Crystal  Symmetry  Method  Formation energy per atom [eV atom⁻¹]
Zr4C2SSe  P-6m2  vdW-DF2  -1.3
tetragonal AlGe5Ni4Ta2  I4/mmm, No. 139  r²SCAN  0.0
cubic AlMnRh2  Fm-3m, No. 225  LAK  -0.9
orthorhombic NaSSeTl  I2_12_12_1, No. 24  r²SCAN  -0.7